formula & case & method & remark & core-level Ru 3d5/2 binding-energy shift (relative to the substrate's own line) [eV] \\
\hline
bare RuAl (110) substrate & surface Ru atom (bonded to 6 Al and 4 Ru, and to C of the adsorbate; 0.1 Å above the adsorbate-free surface's top heavy atom) beside intact adsorbed NiCp2, coverage 1.00 per nm² & RPBE ΔSCF on r2SCAN+rVV10 geometries & its lab check passed, but had no case like this; partly dissociated, with a bond stretched by over 18% & 0.09 \\